First-principles data

Compound & System & Method & Remark & ¹¹⁵In NQCC (C_Q) [MHz] \\
\hline
a-InGaZnO$_4$ cooled at a rate of 270 × 10¹² K/s & In atom (bonded to 6 O at 2.10 to 2.26 Å), sample 7, generated by quenching, no defect introduced & HSE06 on r2SCAN geometries & such values missed their lab check, which had only other elements; a learned potential made the glass & 206 \\